DFT results

At the HSE06 hybrid DFT level, a neutral Al monovacancy in AlSb (aluminum antimonide) (simulation box of 32 atoms) shows a largest single-site spin moment (m_max) of 0.232 Bohr magnetons.